Simulation summary

r²SCAN on HSE06 geometries gives K_Al in wurtzite aluminium nitride (charge +1, spin 3/2, about C3v symmetry, nucleus: Al with 4 N at 1.86 to 1.89 Å, 1.89 Å from the atom with the most spin, mean of 6 alike) (remark: a state with opposed spins is lower; the ground state is unsure; the isotropic part lacks core polarization) an isotropic ²⁷Al HFCC of -9.33 MHz and an axial part b of the aluminum-27 hyperfine interaction (A∥ = A_iso + 2b) of 0.17 MHz.